Calculated properties

crystal, space group, case, method, remark, result
"In-Ga-Zn oxide (amorphous, 1:4:1 metal atomic ratio)", -, "Ga atom (bonded to 5 O; 2.67 Å from the defect) at interstitial H (charge -1; as a hydroxyl; nearest metals Ga at 2.4 Å, Ga at 2.5 Å, In at 2.6 Å, Ga at 2.7 Å and In at 2.9 Å)", r²SCAN, "such values missed their lab check; a learned potential made the glass; metals trap two of the electrons, and in HSE06 such forms are almost never as stable as charge +1; includes a lasting rearrangement of the glass", ⁷¹Ga quadrupolar coupling constant C_Q 24.2 MHz; quadrupolar asymmetry 0.84
H interstitial in an amorphous In-Ga mixed oxide (In:Ga = 3:1 by moles of metal), -, "29 sampled sites that can trap electrons, Fermi level at the conduction band minimum", HSE06 (relaxed in HSE06), a learned potential made the glass, proportion of sites with equilibrium charge state +1 100 %
Cu, Fm-3m, "randomly placed P atoms on Cu sites, 2.9 per 100 lattice sites", r2SCAN on PBEsol geometries, -, approx. Cu share of PDOS(E_F) 98 %; approx. P share of PDOS(E_F) 2 %
"HfO2 in the tetragonal P42/nmc structure with Gd replacing 12.5% of the cations, charge-balanced by vacancies on 3.12% of the O sites", -, "clamped to the polar phase's (001) plane at -2% biaxial strain, in its own lowest orientation, one quasi-random Hf28Gd4O62 cell", r2SCAN+rVV10, "the tetragonal cell is distorted, and is tetragonal only on average", average Bader charge per Gd atom 2.21 e; average Bader charge per Hf atom 2.73 e; average Bader charge per O atom -1.37 e
"bare Ru(0001) vs. methylated amorphous SiO2 standing in for SiOCH, σ(Si-CH3) = 2.8 nm⁻², σ(OH) = 1.4 nm⁻²", -, "initial uptake of (2,4-dimethylpentadienyl)(ethylcyclopentadienyl)ruthenium after the inhibitor aniline (100 Pa; a full layer wherever it stays), precursor at 10 Pa", transition-state theory on rev-vdW-DF2//r2SCAN+rVV10 (no better than guessing on published processes), "this method missed its lab check on sticking probabilities; first steps on ideal surfaces, not a film's selectivity; one patch of a glass that a learned potential made; the slab may have a lower form; this approach missed its lab check on selectivity; uptake on Ru(0001) may be too high; uptake on SiOCH is rough", log10[uptake rate on Ru(0001) / uptake rate on SiOCH] at 250 °C 10.5; log10[uptake rate on Ru(0001) / uptake rate on SiOCH] at 350 °C 8.9
"In-Ga-Zn oxide (amorphous, 2:2:1 metal atomic ratio)", -, "Zn atom (bonded to 5 O at 2.00 to 2.25 Å), defect-free, quenched sample 3", r²SCAN, such values missed their lab check; a learned potential made the glass, C_Q(⁶⁷Zn) 12.4 MHz; quadrupolar asymmetry 0.58
oxygen vacancy in amorphous In–Ga–O (In:Ga = 1:2), -, "180-atom sample no. 6, Fermi level at the conduction band minimum, against ½O2", DD-PBE0, a learned potential made the glass; not checked against measurements, min. E_f over sites (charge state +2) 3.52 eV; min. E_f over sites (charge state 0) 2.68 eV
the gas-phase dissociative electron attachment e⁻ + Sn(SiH3) → Sn⁻ + SiH3, -, -, PBE0-D3(BJ)//ωB97X-D3(BJ), not checked against measurements, thermodynamic threshold energy at 0 K 0.92 eV